Simulation summary

crystal & symmetry & case & theory & remark & result \\
\hline
zinc-blende ZnS(110), with one H2S for each top Zn, a third of them split into SH and H & - & - & PBEsol ΔSCF on r2SCAN+rVV10 geometries & its lab check passed, but had no case like this; the surface is metastable, as it has a lower form & interior S 2p3/2 XPS peak position (ca. 6 Å deep) on a vacuum-referenced binding-energy scale calibrated with one measured line 166.47 eV \\
Ta_2 on Si(111) terminated with 1 ML CH$_3$, counted as one CH$_3$ per top Si atom & - & lowest-energy structure found, unreacted with the surface & r2SCAN+rVV10 & this method missed its lab check; rests on an intact structure that is metastable against reacting with the surface; a lower structure may have been missed & formation energy per atom with respect to bulk metal 5.83 eV; E$_b$ = (E$_{slab}$ + n E$_{atom}$ − E$_{cluster}$/slab)/n 2.48 eV \\
AlP & F-43m & perfect 60° dislocation, Burgers vector 1/2⟨110⟩, line along ⟨110⟩, glide plane (111), core structure: shuffle set, with a fivefold column, dipole array with cores 18 Å apart & dielectric-dependent r2SCAN hybrid on r2SCAN geometries & the same calculation in HSE06 missed its lab check & topmost filled level over both cores, measured from the top of the bulk valence band, at a bulk gap of 2.58 eV 0.90 eV; lowest unoccupied level relative to the bulk VBM (over both cores, bulk band gap 2.58 eV) 1.63 eV \\
a-In-Zn-O (cation ratio In:Zn = 5:1) & - & O atom (neighbours Zn at 1.97 Å (which has 4 O), In at 2.12 Å (6 O), In at 2.20 Å (4 O), In at 2.39 Å (6 O); 3.05 Å from the defect) at an O vacancy (charge +1; the missing O was bonded to 2 In and 1 Zn; nearest metals In at 1.6 Å, Zn at 2.1 Å, In at 2.5 Å, In at 2.6 Å and Zn at 2.7 Å) & LAK on r2SCAN geometries & a learned potential made the glass; it may ionize in a larger cell; this form is never the stable one in HSE06 & local s spin magnetization inside the PAW sphere 0.007 electrons; p spin population ρ$_p$ inside the atom's PAW sphere 0.069 electrons \\
amorphous Al$_2$O$_3$ with an amorphous HfO$_2$ overlayer & - & O atom (bonded to 1 Al at 1.82 Å and 2 Hf at 2.07 to 2.17 Å; 1.6 Å from the defect's centre; 1.3 Å into the amorphous HfO2 from the interface) at an O vacancy (charge +1; spin moment 1 μB; 1.7 Å into the amorphous HfO2 from the interface) in a stack & PBEsol ΔSCF on HSE06 geometries & atoms' shifts narrowly missed their lab check; one small model of the interface; includes a wider rearrangement of the stack; the carrier is trapped on other atoms nearby & initial-state contribution to the O 1s core-level shift relative to the same atom without the defect -0.08 eV; final-state contribution to the O 1s core-level shift relative to the same atom without the defect -0.12 eV \\
CoSi thermal ALD (Co(acac)2 → SiH$_4$) on Co/Si-terminated CoSi(100) & - & doses: 10 Pa for 2 s then 100 Pa for 10 s, with 5 s purges, acac: acetylacetonate & a mean-field microkinetic model on optB88-vdW//rev-vdW-DF2 (worse than guessing on published processes) & this model missed its lab check; growth from the precursor alone may be false; the model has no sink for the precursor's carbon, so any that stays limits growth; no growth of CoSi, with solid SiO2 favoured; that may be false, as this functional puts deposition too far uphill & net growth per cycle (GPC) of Co at 200 °C 0.00 atoms/nm²; net growth per cycle (GPC) of Si at 200 °C 0.00 atoms/nm²; net growth per cycle (GPC) of Co at 400 °C 0.00 atoms/nm²; net growth per cycle (GPC) of Si at 400 °C 0.00 atoms/nm² \\
antipolar orthorhombic ZrO$_2$ (space group Pbca) in which aluminum and germanium substitute for 6.25% and 3.12% of the cations, respectively, and 1.56% of the oxygen sites are left empty to compensate & - & relaxed lattice parameters and positions (zero stress), one Zr$_{29}$Al$_2$GeO$_{63}$ SQS, no configurational averaging & r2SCAN & not checked against measurements & short lattice constant of the pseudocubic cell 5.029 Å; intermediate edge length of the pseudocubic cell 5.063 Å; longest edge of the pseudocubic cell 5.230 Å \\
SiO$_2$(101) (α-cristobalite, single SiOH: 4.9 nm⁻²) & - & C atom (in C16H42N4Zr; bonded to 2 H, N and C; one of 8 alike) of reacted Zr(NEt2)4 (turned into C16H42N4Zr (with H2 from the slab, on O)), surface coverage 0.61 nm⁻² & HSE06 ΔSCF on r2SCAN+rVV10 geometries & not checked against measurements; other products may be lower & core-level C 1s binding-energy shift (relative to C bonded to 2 H, N and C in gaseous Zr(NEt2)4) 0.81 eV \\
monoclinic zirconium oxide & - & Pt substituting for Zr (PtZr) & r2SCAN with HSE06 band edges & spin-orbit coupling matters here, and is left out; less sure for a partly filled d or f shell; the carriers may be the host's own; a charge may not be stable; the host's gap may be too narrow & (2+/+) charge transition level above the VBM 0.40 eV; (2+/+) charge transition level below the CBM 4.81 eV \\
hydrogen-decorated oxygen vacancy close to the a-Al$_2$O$_3$/bixbyite-In$_2$O$_3$(001) interface & - & d$_{int}$ = 1.9 Å (in a-Al$_2$O$_3$, from interface #1) & HSE06 & one site in one model; includes a wider rearrangement of the stack; a lower structure may be missing; the passivant doesn't stay bonded at the defect; its depth differs with its charge; not checked against measurements & passivation reaction energy E$_r$ w.r.t. molecular H$_2$, with the Fermi level midway between the VBM and CBM of In$_2$O$_3$ in the bixbyite structure (negative values exothermic) -2.54 eV \\
amorphous InGaZnO4 & - & O atom (bonded to 1 In, 1 Ga and 1 Zn; 2.69 Å from the defect) at interstitial H (charge +1; as a hydroxyl; nearest metals Ga at 2.5 Å, Zn at 2.6 Å, Zn at 2.7 Å, In at 2.7 Å and Zn at 3.1 Å) & HSE06 on r2SCAN geometries & such values missed their lab check; a learned potential made the glass & nuclear quadrupole coupling constant C_Q of ¹⁷O 5.37 MHz \\
amorphous SiO2 with one OH group to six Si (modelled as Si36O75H6) & - & one Kr atom, at one cell's lowest site, centred 3.48 Å from the nearest atom of the undisturbed glass, closest contact Kr to O 3.50 Å & r2SCAN+rVV10 & not checked against measurements; the glass is a bond-switching model & solution energy (relative to the free gas, negative if bound) -0.36 eV; ZPE correction to the solution energy 0.01 eV \\
transition state for conversion of MoF$_5$ and HCl into MoClF$_4$ and HF by homogeneous vapor-phase protonolysis & - & doublet reaction channel & ωB97X-D3(BJ) & - & interatomic distance R(H-F) of the incipient bond 1.27 Å; MBO of the forming H–F bond 0.32 \\
gaseous Mo(iPrCp)2H⁺ & - & singlet, rearranged, cation of: hydridobis(isopropylcyclopentadienyl)molybdenum & r2SCAN-D4//ωB97X-D3(BJ) & a ground state's spin is unsure & ΔE$_{elec}$(triplet − singlet) 0.00 eV \\
erbium-doped Hf$_{0.5}$Zr$_{0.5}$O$_2$ in the polar Pca2_1 phase, Er on 6.25% of cation sites with compensating V_O on 1.56% of O sites & - & (001) thin film under -2% epitaxial strain, equal biaxial, one Hf$_{15}$Zr$_{15}$Er$_2$O$_{63}$ SQS supercell, single-domain, Cartesian 1 along the longest lattice vector of the polar cell, 3 along +P with fluorite as the zero of polarization & PBEsol & not checked against measurements & elastic stiffness coefficient c11 (Voigt notation) 420 GPa; elastic stiffness coefficient c22 (Voigt notation) 380 GPa; elastic stiffness coefficient c33 (Voigt notation) 401 GPa; elastic stiffness coefficient c23 (Voigt notation) 145 GPa; elastic stiffness coefficient c13 (Voigt notation) 141 GPa; elastic stiffness coefficient c12 (Voigt notation) 194 GPa \\
Si$_2$CN$_4$ (silicon carbodiimide nitride) & Aea2 & O interstitial defect (O$_{\mathrm{i}}$) & r2SCAN with HSE06 band edges & a lower state may be missing; the host's gap may be too narrow & (0/2-) charge transition level above the VBM 2.83 eV; (0/2-) charge transition level below the CBM 2.94 eV \\
gaseous AsH(NH2) & - & name: amidohydridoarsenic & CCSD(T)//ωB97X-D3(BJ) & not checked against measurements & vertical IE 7.53 eV; adiabatic ionisation energy 7.34 eV; EA_vert 0.30 eV; EA_ad 0.81 eV; negative-ion vertical detachment energy 1.09 eV \\
an O vacancy with added F near the interface of amorphous Al2O3 on amorphous InGaZn4O7 & - & 5.2 Å into the amorphous Al2O3 from interface 1 & HSE06 & one site in one model; shallow levels aren't counted; includes a wider rearrangement of the stack & stable charge state q for any E$_F$ in the a-InGaZn$_4$O$_7$ gap 1 e \\
the reaction CH3CO* → CH3* + CO* on Ir(111) & - & - & RPBE//rev-vdW-DF2 & - & activation barrier relative to the adsorbed reactant 1.35 eV \\
gaseous RuF4 & - & name: ruthenium tetrafluoride & PBE0-D3(BJ)//ωB97X-D3(BJ) & not checked against measurements; a ground state's spin is unsure & adiabatic ionisation energy 11.61 eV \\
trigonal yttrium oxide fluoride & - & N interstitial defect (N$_{\mathrm{i}}$) & r2SCAN with HSE06 band edges & a lower state may be missing; an unsure finite-size correction; the carriers may be the host's own; a charge may not be stable; the host's gap may be too narrow & (3+/2+) charge transition level above the VBM 0.90 eV; (3+/2+) charge transition level below the CBM 5.74 eV \\
CF$_2$ adsorbed on the clean RuAl(110) surface & - & adsorbed as the whole molecule, 1.00 per square nanometre & r2SCAN+rVV10 & at best metastable, as a reacted form is lower in r2SCAN+rVV10 & slab deformation energy 0.18 eV; E$_{def}$(adsorbate) 0.26 eV; adsorbate-surface interaction energy E$_{int}$ at the adsorbed geometry -3.55 eV; nonlocal dispersion contribution to the adsorption energy -0.20 eV; ΔZPVE upon adsorption 0.04 eV; maximum adsorbate vibrational wavenumber (harmonic approximation) 943 cm⁻¹ \\
formation of SiF(OH)$_2$(NH$_2$) and Si(OH)$_4$ from NH$_3$ and Si(OH)$_3$(OSiF(OH)$_2$) in an aqueous medium & - & un-ionized molecules at 1 M in pure water, without explicit solvation & PBE0-D3(BJ)/SMD//B3LYP-D4 & checked against only a few measurements & ΔG of reaction (25 °C) 40.6 kJ/mol \\
an O vacancy with added N near the interface of amorphous Al2O3 on amorphous In3GaZn2O8 & - & 0.4 Å into the amorphous In3GaZn2O8 from interface 1 & r2SCAN & one site in one model; one charge is only metastable; the glass itself may hold the carrier; the same calculation in HSE06 missed its lab check & (0/-1) charge transition level above the VBM of amorphous In$_3$GaZn$_2$O$_8$ 1.48 eV \\
CuAl2 & I4/mcm & free-standing 0.57 nm thick (110) film, 5 atomic layers, both faces Al-terminated and cut 1.35 Å above the next Al layer, with 4.9 H atoms/nm² adsorbed in an ordered layer on the top face & r2SCAN & not checked against measurements & adsorption energy per H atom relative to ½ H$_2$ (negative = bound, no ZPE) -0.35 eV \\
polar orthorhombic (Pca21) ZrO2 with Si on 6.25% of the cation sites & - & stress-free, one quasi-random Zr30Si2O64 cell & PBEsol & not checked against measurements & ⟨ε$_∞$⟩ 5.37 \\
the reaction O2* → 2 O* on Ru(0001) precovered with 2.0 tmm per nm² & - & 1.02 nm² cell, tmm: trimethylenemethane & harmonic transition-state theory on rev-vdW-DF2 & this method missed its lab check on clean surfaces' barriers; an adsorbed state may be short-lived; it may split as it lands; no saddle, as the path falls straight to the products & decadic logarithm of the forward rate coefficient in s⁻¹ at 200 °C 12.9; decadic logarithm of the forward rate coefficient in s⁻¹ at 300 °C 12.8; decadic logarithm of the forward rate coefficient in s⁻¹ at 400 °C 12.7 \\
wurtzite GaN with 37.5% Mg and 12.5% W on the cation sublattice & - & stress-free, Ga$_{24}$Mg$_{18}$W$_6$N$_{48}$ SQS supercell, one configuration, monodomain & r2SCAN & not checked against measurements; the gap is narrow, which makes responses unsure & elastic stiffness coefficient c11 (Voigt notation) 244 GPa; elastic stiffness coefficient c12 (Voigt notation) 106 GPa; elastic stiffness coefficient c13 (Voigt notation) 81 GPa; elastic stiffness coefficient c33 (Voigt notation) 181 GPa; elastic stiffness coefficient c44 (Voigt notation) 67 GPa \\
PbTa$_3$S$_6$ & P6$_3$/mcm & r2SCAN-relaxed structure & r2SCAN with spin–orbit coupling & - & average carrier speed at the Fermi level 4.00 ×10⁵ m/s \\
BaAg$_2$ & P6/mmm & r2SCAN-relaxed structure & r2SCAN with spin–orbit coupling & - & resistivity–mean free path product for transport along a, constant-λ approximation 19.7 ×10⁻¹⁶ Ω m²; ρ₀λ product along c (constant mean free path approximation) 33.1 ×10⁻¹⁶ Ω m²; product of bulk resistivity and electron mean free path ρ$_{0λ}$ (constant λ, conductivity averaged over directions) 22.8 ×10⁻¹⁶ Ω m² \\
gas-phase reaction Ti(C5Me5)Et3 → Ti(C5Me5)Et2 + Et & - & - & a collision-limit estimate on ωB97M-V//PBE0-D3(BJ) & not checked against measurements & common logarithm of an upper bound on the high-pressure-limit rate constant in s⁻¹ at 200 °C -2.9; common logarithm of an upper bound on the high-pressure-limit rate constant in s⁻¹ at 300 °C 1.0; common logarithm of an upper bound on the high-pressure-limit rate constant in s⁻¹ at 400 °C 3.7 \\
amorphous SiBCN with 8 at.% H (Si$_{28}$B$_{24}$N$_{54}$C$_8$H$_{10}$ model) & - & one H2 molecule & transition-state theory on r2SCAN+rVV10 & not checked against measurements; the glass is a bond-switching model; for the intact gas, which may also react with the glass; uncertain by an order of magnitude or more; a real film may be far more permeable & common logarithm of the infinite-dilution permeability in mol m⁻¹ s⁻¹ Pa⁻¹ at T = 25 °C (median of 5 supercells) -20.7; common logarithm of the infinite-dilution permeability in mol m⁻¹ s⁻¹ Pa⁻¹ at T = 200 °C (median of 5 supercells) -17.9; common logarithm of the infinite-dilution permeability in mol m⁻¹ s⁻¹ Pa⁻¹ at T = 400 °C (median of 5 supercells) -16.5 \\